We ran HSE06 on the O-site F dopant in low-density a-InGaZnO4 (5.24 g/cc) (5-site mean, nearest neighbours of the replaced O: 2 Ga, 1 Zn) (remark: a learned potential made the glass; not checked against measurements) and found that its O-vacancy filling reaction energy vs. ½F2 (q_empty = 0, q_filled = +1, E_F at CBM, favorable below zero) is -4.33 eV.